{"formula": "hexagonal Ni3Sn", "case": "Al_Sn center, 1 in 6", "xc": "MACE-MPA-0 (machine-learned potential)", "ΔE_sub [eV]": -0.8}
{"formula": "cubic C3Si5", "sg": "P-43m", "case": "In_Si center (next to 4 Si), 1 in 20", "xc": "PBEsol", "ΔE_sub [eV]": 3.9}
{"formula": "trigonal SSe3SnZr", "sg": "P3m1", "case": "Al_Sn center, 1 in 4", "xc": "LAK", "remark": "doubtful: it includes the strain energy of another functional's geometry", "ΔE_sub [eV]": -0.2}
{"formula": "zinc-blende CdTe", "sg": "F-43m", "case": "Al substituting for Cd, 1 in 16", "xc": "SevenNet-l3i5 (machine-learned potential)", "ΔE_sub [eV]": 0.1}